r2SCAN meta-GGA predicts that Li2MgNi3H9 (P-3m1) (+3% biaxial strain in the (0001) plane) has a D(E) averaged from about 0.4 eV below to about 0.4 eV above EF of 0.139 states/eV per atom, an elastic strain energy of 6.843 meV/atom and a mean in-plane stress σ∥ (positive = tensile) of 5.365 GPa.
HSE06 hybrid DFT gives Mn6C2O (#136) a D(E) averaged from about 0.4 eV below to about 0.4 eV above EF of 0.349 states/eV per atom, a spin polarization near the Fermi level of -1.90 % and a maximum local spin moment of 3.338 μ_B.
HSE12s predicts that Fe2Pt3Pd7 (C2/m) (+1.8% shear strain between [010] and [100]) has a D(E) averaged from about 0.4 eV below to about 0.4 eV above EF of 0.469 states/eV per atom, a spin polarization near the Fermi level of -51.70 %, a maximum local spin moment of 3.992 μ_B, an elastic strain energy of 1.140 meV/atom and a shear stress component of 1.388 GPa.
r2SCAN meta-GGA predicts that Hf2IrPdSi2 (hafnium iridium palladium silicide) (#26) has a D(E) averaged from about 0.4 eV below to about 0.4 eV above EF of 0.478 states/eV per atom and a relative energy E_rel (reference: P21/c ordering) of 13.30 meV/atom.
HSE06 hybrid DFT gives Ba3SrFe2Se9 (P3m1) (remark: not the ground state) a D(E) averaged from about 0.4 eV below to about 0.4 eV above EF of 0.304 states/eV per atom, a spin polarization near the Fermi level of -0.84 % and a maximum local spin moment of 3.716 μ_B.
HSE06 hybrid DFT gives Nb3Mo2WC2N4 (#8) a D(E) averaged from about 0.4 eV below to about 0.4 eV above EF of 0.231 states/eV per atom.
DFT (PBEsol) predicts that Co2PdPtNi5 (P1) (remark: doubtful: it relaxed to a cell whose proportions differ from the given one's by over 8%) has a D(E) averaged from about 0.4 eV below to about 0.4 eV above EF of 1.290 states/eV per atom, a spin polarization near the Fermi level of -63.34 % and a maximum local spin moment of 1.856 μ_B.
r2SCAN meta-GGA predicts that Hf3Pt4Ge4 (hafnium platinum germanide) (#71) has a D(E) averaged from about 0.4 eV below to about 0.4 eV above EF of 0.280 states/eV per atom.
r2SCAN meta-GGA gives the Mn-Co-Ga compound MnCo5Ga6 (#65) a D(E) averaged from about 0.4 eV below to about 0.4 eV above EF of 0.453 states/eV per atom, a spin polarization near the Fermi level of 3.44 % and a maximum local spin moment of 3.412 μ_B.
BEEF-vdW predicts that HgInGa4S8 (mercury indium gallium sulfide) (#111) has a D(E) averaged from about 0.4 eV below to about 0.4 eV above EF of 0.181 states/eV per atom.
r2SCAN+D3(BJ) gives SnV2S6 (C2/m) (no spin) (remark: doubtful: the average over energy may be far from the value at the Fermi level itself, and can even change the other way) a D(E) averaged from about 0.4 eV below to about 0.4 eV above EF of 0.545 states/eV per atom.
HSEsol predicts that YSb2 (P4/nmm) has a D(E) averaged from about 0.4 eV below to about 0.4 eV above EF of 0.443 states/eV per atom.
EV93 predicts that MoMnAs (molybdenum manganese arsenide) (#129) (+3% uniaxial deformation along [100], cell otherwise fixed) has a D(E) averaged from about 0.4 eV below to about 0.4 eV above EF of 0.658 states/eV per atom and a maximum local spin moment of 3.316 μ_B.
DFT (PBEsol) predicts that the Pt-Ag-Sn compound Pt12Ag3Sn (#123) has a D(E) averaged from about 0.4 eV below to about 0.4 eV above EF of 0.814 states/eV per atom.
WC predicts that the Sc-Hf-Pd-Pt compound Sc2Hf2Pd9Pt3 (#139) has a D(E) averaged from about 0.4 eV below to about 0.4 eV above EF of 0.482 states/eV per atom.
r2SCAN meta-GGA gives CoS (cobalt sulfide) (#194) a D(E) averaged from about 0.4 eV below to about 0.4 eV above EF of 0.966 states/eV per atom.
DFT (PBEsol) predicts that Sc3As4 (scandium arsenide) (#220) (in the U3As4 lattice) has a D(E) averaged from about 0.4 eV below to about 0.4 eV above EF of 0.705 states/eV per atom.
PBEsol+SOC predicts that the Cr-Pt-Ag compound CrPt9Ag2 (#123) has a D(E) averaged from about 0.4 eV below to about 0.4 eV above EF of 1.035 states/eV per atom, a maximum local spin moment of 2.327 μ_B and a maximum magnitude of the site-projected orbital moment of 0.153 μ_B.
HSE12 gives Nb4WCr3N4 (Amm2) (-0.5% uniaxial strain along [100]) a D(E) averaged from about 0.4 eV below to about 0.4 eV above EF of 0.255 states/eV per atom.
r2SCAN meta-GGA predicts that the Ta-Ni-Mo compound TaNi2Mo8 (#12) has a D(E) averaged from about 0.4 eV below to about 0.4 eV above EF of 0.930 states/eV per atom.
r2SCAN+SOC gives the Ag-In-Sn compound Ag8In3Sn (#160) (uniaxial strain ε = +1% along [0001]) a D(E) averaged from about 0.4 eV below to about 0.4 eV above EF of 0.330 states/eV per atom.
DFT-LDA predicts that the V-Pd-Pt compound V4Pd5Pt3 (#5) ((001) biaxial strain, ε = +1.5%) has a D(E) averaged from about 0.4 eV below to about 0.4 eV above EF of 0.835 states/eV per atom.
DFT (PBEsol) gives Ni5Cu2Al7 (Cmmm) a D(E) averaged from about 0.4 eV below to about 0.4 eV above EF of 0.317 states/eV per atom.
WC predicts that Zn5CuSiO8 (Immm) has a D(E) averaged from about 0.4 eV below to about 0.4 eV above EF of 0.149 states/eV per atom and a maximum local spin moment of 0.000 μ_B.